First-principles data

A15 Zr₃Sn (210) (Pm3̄n)
functional: r2SCAN meta-GGA
surface energy σ: 1.58 J/m2

FeAl₃ (111) (P4₂/mnm), spin-restricted
functional: r2SCAN+rVV10
remark: may be polar
surface energy σ: 2.03 J/m2

HfZr5Si4 (P4/m), (201) surface
functional: r2SCAN meta-GGA
surface energy σ: 2.00 J/m2

HfIrGe (Pnma), (101) surface
functional: DFT (PBEsol)
surface energy σ: 2.04 J/m2

KMg₂Au₃ (201) (Cmcm)
functional: r2SCAN meta-GGA
surface energy σ: 0.65 J/m2

NbMoB (001) (Cmcm)
functional: r2SCAN meta-GGA
surface energy σ: 3.47 J/m2

BiCu3Ni4O12 (Im-3), (110) surface
functional: r2SCAN meta-GGA
surface energy σ: 1.18 J/m2

Be₂SnGeP₄ (102) (I4̄)
functional: r2SCAN+rVV10
surface energy σ: 1.23 J/m2

ZrRh3B (Pm-3m), (221) surface
functional: r2SCAN meta-GGA
surface energy σ: 2.35 J/m2

Ti₂CuGa (100) (P4/mmm)
functional: DFT (PBEsol)
surface energy σ: 1.90 J/m2

Sc₂Ir₅BeB₂ (311) (P4/mbm)
functional: r2SCAN meta-GGA
surface energy σ: 2.47 J/m2

NdCuS2 (P21/c), (102) surface
functional: r2SCAN+rVV10
surface energy σ: 0.69 J/m2